Simulation summary

[PBEsol] cubic LiI (space group Fm3̄m), biaxially strained by -1% in the (001) plane: energy relative to the unstrained cell = 0.898 meV/atom, mean in-plane stress, positive in tension = -0.515 GPa
[PBEsol] orthorhombic LaSO (space group Cmce), uniaxial [100] strain of +1.5%, laterally clamped: energy relative to the unstrained cell = 1.868 meV/atom, uniaxial stress, positive in tension = 2.103 GPa